Compound, Space group, Case, Theory, Strain normal to the (001) plane [%]
tetragonal NbCoSe2, "P-4m2, No. 115", "biaxial ε∥ = +1.2%, (001) plane", rVV10, -1.069